First-principles data

DFT-PBE predicts that HfSrCl2 [#164] (remark: doubtful: it includes the strain energy of another functional's geometry) has a formation energy of -0.8 eV/atom. DFT-PBEsol gives AlInO3 [#160] a formation energy of -2.4 eV/atom.